DFT results

1. CoFeSe4 (space group P2/m), no spin: r²SCAN density 7.12 g/cm³, cohesive energy 3.52 eV/atom, states at Fermi level 0.698 per eV per atom
2. rhombohedral potassium niobium oxide: r²SCAN density 4.59 g/cm³, energy above competing phases -65 meV/atom, cohesive energy 5.94 eV/atom; vs experiment: KNbO3 (perovskite type): density 4.62 g/cm³ (X-ray cell volume)
3. ThZrSb (space group P4/nmm): r2SCAN+rVV10 density 9.16 g/cm³, energy above competing phases -44 meV/atom, cohesive energy 5.84 eV/atom, states at Fermi level 0.59 per eV per atom
4. SrAg₂SiS₄ (space group No. 121): r2SCAN+rVV10 density 4.43 g/cm³, energy above competing phases -12 meV/atom, cohesive energy 4.20 eV/atom; vs experiment: density 4.379 g/cm³ (tetragonal, X-ray density)
5. Na₂Ge₃As₂O₁₂ (space group No. 148): r²SCAN density 5.20 g/cm³, energy above competing phases 74 meV/atom, cohesive energy 4.47 eV/atom
6. sodium ferrite (NaFeO₂) (space group No. 227): r²SCAN density 4.44 g/cm³, cohesive energy 4.57 eV/atom; vs experiment: NaFeO2 (phase not stated): density 4.05 g/cm³
7. Mn3CoN (space group Pm-3m): r²SCAN density 6.55 g/cm³, cohesive energy 4.14 eV/atom, states at Fermi level 0.41 per eV per atom
8. manganic hydroxide (Mn(OH)₃) (space group No. 19): r2SCAN+U+rVV10 density 3.33 g/cm³, energy above competing phases -1 meV/atom
9. 1T-platinum(IV) sulfide (space group No. 164): r2SCAN+D4 density 7.58 g/cm³, energy above competing phases -87 meV/atom; vs experiment: density 7.66 g/cm³ (298 K)
10. Na(NH₃)BH₄ (space group No. 9): r²SCAN density 0.94 g/cm³, energy above competing phases 19 meV/atom, cohesive energy 3.19 eV/atom
11. CuSe₂Cl (space group No. 14): r2SCAN+rVV10 density 4.58 g/cm³, energy above competing phases -24 meV/atom, cohesive energy 3.09 eV/atom
12. BaReO₃ (space group No. 12), spin polarisation off: r²SCAN density 7.19 g/cm³, cohesive energy 5.93 eV/atom
13. Sr2CuO2Cl2 (space group I4/mmm): r²SCAN density 4.58 g/cm³, energy above competing phases -21 meV/atom, cohesive energy 4.63 eV/atom
14. caesium tetraiodoaluminate (CsAlI₄) (space group No. 82): r2SCAN+rVV10 density 4.25 g/cm³, energy above competing phases -87 meV/atom, cohesive energy 2.90 eV/atom
15. UNiAs (space group No. 194): r²SCAN density 11.00 g/cm³, energy above competing phases 2 meV/atom, cohesive energy 5.13 eV/atom, states at Fermi level 0.53 per eV per atom
16. ScAl₂ (space group No. 194): r²SCAN density 3.05 g/cm³, energy above competing phases 6 meV/atom, cohesive energy 4.26 eV/atom, states at Fermi level 0.56 per eV per atom; vs experiment: ScAl2 (Fd-3m): density 3.017 g/cm³ (X-ray density)